Calculated properties

Q: What does r2SCAN give for BaCaMg₂Bi₄ (#74)?
A: The average distance d_avg from Ca to the 12 nearest atoms is 3.765 Å.

Task: estimate the r2SCAN+D3(BJ) result for a two-dimensional (2D) nanosheet of ZrSn₂S₂Se₄ (#8) (2-layer-thick film).
Answer: cleavage energy Ecl 0.31 J/m2

Task: estimate the PBEsol result for niobium incorporated on the molybdenum sublattice (15-fold site) in Mo₃NiB₃ (#63) (site fraction 1/18).
Answer: electronic DOS in a window of about ±0.4 eV centered on the Fermi energy 0.377 states/eV per atom

Task: estimate the r2SCAN+SOC result for Y₃Ir (#62).
Answer: electronic DOS in a window of about ±0.4 eV centered on the Fermi energy 0.932 states/eV per atom

Q: What does r2SCAN give for a neutral molybdenum interstitial in AcMoGeO₆ (#149) (27-atom supercell)?
A: The electronic DOS in a window of about ±0.4 eV centered on the Fermi energy is 0.275 states/eV per atom, the spin polarization near the Fermi level is 16.62 %, the net magnetic moment of the simulation cell (spin only) is 6.161 Bohr magnetons and the largest local spin magnetic moment μ_spin is 1.489 Bohr magnetons.

Q: What does HSE06 give for gallium incorporated on the aluminum sublattice (site 1 of 2) in YNi₂Al₃ (#191) (site fraction 1/18) (remark: doubtful: it includes the strain energy of another functional's geometry)?
A: The ΔE_sub is 0.11 eV.

Task: estimate the r2SCAN result for Ge substituting for Bi in La3BiO (R-3m) (1 in 7).
Answer: unit-cell parameter a 7.155 Å, c-axis lattice parameter 8.750 Å, average distance from the impurity site to the 12 nearest atoms 3.496 Å and volume change per atom -0.887 %

Task: estimate the PBEsol result for a neutral Zn-on-Na antisite in NaZnSb (P4/nmm) (under -1.5% of biaxial strain in the (001) plane, 24-atom cell, from the pure elements).
Answer: defect formation enthalpy ΔHf 1.76 eV